Computed values

* amorphous In-Ga-Zn oxide (In:Ga:Zn = 10:1:1), O atom (bonded to 3 In and 1 Ga; 3.24 Å from the defect) at interstitial H (charge -1; as H on metal; nearest metals In at 2.0 Å, In at 2.0 Å, In at 2.5 Å, In at 3.0 Å and Zn at 3.1 Å): LAK on r²SCAN geometries (remark: such values missed their lab check; a learned potential made the glass; usually not the lowest form at this charge) quadrupole coupling C_Q of ¹⁷O 1.94 MHz